Calculations on the etch step (*O)SiF3 + HF(g) + H2O(g) → *OH + H2O(g) + SiF4(g) (HF breaking the last Si-O back bond, with H2O as the proton's relay; once the site has reacted with 1 HF) on low-quartz SiO2 (0001) surface capped with F at 9.7 atoms per nm² (cell area 1.44 nm²) with r2SCAN+rVV10 (remark: the saddle covers only a later part of the step) yield a Si-F distance at the transition state (a bond that the reaction forms) of 1.63 Å, a O-H distance at the transition state (a bond that the reaction forms, shorter of two) of 1.06 Å, a O-H distance at the transition state (a bond that the reaction forms, longer of two) of 1.84 Å, a fluorine–hydrogen separation in the transition state for the bond that breaks of 3.39 Å, an oxygen–hydrogen separation in the transition state for the bond that breaks of 1.00 Å and a silicon–oxygen separation in the transition state for the bond that breaks of 1.80 Å.